formula; system; functional; remark; computed band gap Eg (counting any defect levels) [eV]
antipolar Pbca phase of Hf₀.₅Zr₀.₅O₂ with Ca substituted on 3.12% of the cation sites and 1.56% of the O sites vacant for charge compensation; in-plane lattice fixed to the polar phase's (111) plane at -2% biaxial strain, most stable orientation of this phase, one Zr₁₆Hf₁₅CaO₆₃ special quasirandom structure; r2SCAN; not checked against measurements; 4.4